Simulation summary

YIn5(BO3)6 (P-3); HSE06; computed band gap with spin-orbit coupling: 4.84 eV
CsPd2P4 (112) (I4/mmm, tetragonal); r2SCAN; surface energy: 0.4 J/m2
ordered Cd2Sn0.25Si0.75O4 (C222, orthorhombic), wavelength: 365, thickness: 1000, diameter: 30, bias: 2, gap: HSE06, bands: semilocal; a photodiode's simulation (drift-diffusion, with HSE06's gap and AMSET on r2SCAN's bands); photodiode bandwidth: 0.40 GHz; quantum efficiency at 365 nm: 53 %; bandwidth-efficiency product: 0.21 GHz; saturation current density: 158.6 A/cm²
InS (Pnnm, orthorhombic); HSE06; complexity factor of the holes in HSE06: 2.5; hole mass in HSE06, in the lightest direction: 0.43 mₑ; hole mass in HSE06, in the heaviest direction: 1.49 mₑ; least vertical distance from the holes' band to the next, near its edge, in HSE06: 0.40 eV; assured complexity factor of the holes in HSE06: 2.4; assured density-of-states mass of the holes in HSE06: 1.36 mₑ
SiTeS (P-1, triclinic); G0W0 with spin-orbit coupling; computed band gap: 2.5 eV
TaNiPd (P4/nmm, tetragonal); r2SCAN; volume: 14 Å³/atom
Mn2FeSbO6 (P21/c), neutral O vacancy, O-rich; r2SCAN+U; defect formation energy: 3.9 eV
LiNi2SbTe2 (P63/mmc, hexagonal); r2SCAN; computed band gap: 0.0 eV
ordered Sn0.5Si0.5O2 (110) (I41/amd, tetragonal); r2SCAN; surface energy: 1.3 J/m2
Ir2Si2O7 (C2/m, monoclinic); r2SCAN; volume: 11 Å³/atom
LaBr2Cl (P21/m); r2SCAN+rVV10; density: 4.75 g/cm³; energy above competing phases: -1 meV/atom; cohesive energy: 4.62 eV/atom
MgBe2Se3 (Imm2, orthorhombic); r2SCAN+rVV10; net moment: 0.0 μB/atom
Na4Sb2O5 (P1, triclinic); r2SCAN; shear modulus: 15 GPa; Young's modulus: 39 GPa
Li6Ca2PbO6 (R-3, rhombohedral); r2SCAN; energy of formation: -2.1 eV/atom
Ti13Nb4O4N15 (P-3m1), no spin; r2SCAN; density: 5.73 g/cm³; cohesive energy: 6.66 eV/atom; states at Fermi level: 0.385 per eV per atom
KTi2S4 (P21/m); r2SCAN; bulk modulus: 36 GPa
SmZrO2N (Pmn21, orthorhombic); GW (G0W0 from r2SCAN) (remark: 4f levels left out); computed band gap: 4.0 eV
Sr16AlHf7O32 (Pm, monoclinic); PBE0; computed band gap: 2.6 eV
Mg2TiO4 (P4122, tetragonal); r2SCAN; volume: 11 Å³/atom
Y4Ni11In20 (C2/m, monoclinic); r2SCAN; energy of formation: -0.4 eV/atom
BaSr2AgCdS3F3 (P-4m2, tetragonal); r2SCAN; density: 4.97 g/cm³; energy above competing phases: 26 meV/atom; cohesive energy: 4.47 eV/atom
MgZn2S3 (Cmc21); r2SCAN+U, scaled to measurement; energy of Mn²⁺'s emission from r2SCAN+U: 2.33 eV
HfCu4Ag (331) (F-43m, cubic); r2SCAN; surface energy: 2.0 J/m2
TiFe2Ni8Ga4Ge (110) (P4/mmm, tetragonal); r2SCAN; surface energy: 1.5 J/m2